DFT results

Crystal & Case & Theory & Remark & Result \\
\hline
stepped silicon (001)-(2×1) surface, rebonded SB edge structure, all other surface sites capped by H & reaction GeH4(g) → GeH3* + H* (dissociative adsorption) at the two atoms of the upper terrace's last dimer (bare Si and bare Si), 4.73 nm² cell & transition-state theory on r2SCAN+rVV10 & this method missed its lab check on barriers & log10 of the rate of crossing the barrier in s⁻¹ (from the gas at 1 Torr, per free site, 400 °C) 2.0; log10 of the rate of crossing the barrier in s⁻¹ (from the gas at 1 Torr, per free site, 600 °C) 2.2; log10 of the rate of crossing the barrier in s⁻¹ (from the gas at 1 Torr, per free site, 800 °C) 2.4; log10 of the rate of crossing the barrier in s⁻¹ (from the gas at 1 Torr, per free site, 1000 °C) 2.6; log10 of the rate constant of crossing the barrier in s⁻¹ (from the adsorbed state, 400 °C) 10.3 \\
trimethylsilylated α-cristobalite SiO$_2$(101) with 2.4 OSiMe3 and 2.4 OH per nm² & etch step (*O)Si(CH3)3 + HF(g) → *OH + SiF(CH3)3(g) (HF breaking the last Si-O back bond), 1.63 nm² cell & transition-state theory on rev-vdW-DF2//r2SCAN+rVV10 & r2SCAN+rVV10 missed its lab check on barriers & log10 of the rate of crossing the barrier in s⁻¹ (from the gas at 1 Torr, per free site, 25 °C) -11.1; log10 of the rate of crossing the barrier in s⁻¹ (from the gas at 1 Torr, per free site, 250 °C) -5.4; log10 of the rate of crossing the barrier in s⁻¹ (from the gas at 1 Torr, per free site, 600 °C) -2.3; log10 of the rate constant of crossing the barrier in s⁻¹ (from the adsorbed state, 25 °C) -9.2; log10 of the rate constant of crossing the barrier in s⁻¹ (from the adsorbed state, 250 °C) 0.2; log10 of the rate constant of crossing the barrier in s⁻¹ (from the adsorbed state, 600 °C) 5.2 \\